First-principles data

DFT (r2SCAN) gives a phosphorus atom occupying a zinc lattice site (P_{Zn}) in stannite-type Cu2ZnGeS4 (1 in every 4 substituted) a lattice parameter a of 5.332 angstrom, a c of 10.61 angstrom, a ⟨d⟩ from the doped site to its 4 NNs of 2.418 angstrom and an atomic volume change ΔΩ/Ω0 of 1.740 %.
DFT (r2SCAN) predicts that rhombohedral Fe3SnGe (space group R-3m) (remark: doubtful) has a B0 of 102 GPa.
r2SCAN+D3(BJ) predicts that TiSbTe (space group C2/m) (remark: doubtful: the average over energy may be far from the value at the Fermi level itself, and can even change the other way) has a density of electronic states g(E) within roughly 0.4 eV on either side of the Fermi level of 0.252 states/eV per atom.
hybrid DFT (HSE06) gives tetragonal Zr3Ag5(110) (space group P4/mmm) (7.1 Å thin film) a density of electronic states g(E) within roughly 0.2 eV on either side of the Fermi level of 0.458 states/eV per atom.
r2SCAN+rVV10 predicts that monoclinic NaCoNi2O6 (space group C2/m) has an effective mass of electrons of 3.00 m_e.
DFT (r2SCAN) predicts that In substituting for Ag in CaPt4Ag (space group F-43m) (1 in 8) has a substitution energy of -0.8 eV.
HLE16 gives the (11-20) surface of FrKCl2 (space group R-3m) (9.3 Å film) a calculated minimum direct energy gap of 5.390 eV.
r2SCAN+D3(BJ)-ATM gives orthorhombic ordered Ba0.5Sr0.5Ge(010) (space group Pmc21) (12.5 Å thin film) a surface energy per unit area of 0.8 J/m^2.